Simulation summary

a C dangling bond (backed by three Si) with added NH2 near the interface of Al2O3 on 4H-SiC(0001), 1.1 Å into the 4H-SiC from interface 2, the C face, (000-1), of 4H-SiC against Al2O3
functional: r2SCAN
remark: one site in one model; the passivant also bonds to other atoms; its depth differs with its charge; this method missed its lab check
r(N-H) at charge 0: 1.017 angstrom
harmonic wavenumber of the N-H stretching vibration for charge state 0: 3350 1/cm
anharmonic N-H stretch wavenumber, charge state 0: 3134 1/cm
harmonic ω(N-D) at charge state 0: 2448 1/cm
N-D local vibrational mode (LVM) frequency with anharmonic correction, charge state 0: 2333 1/cm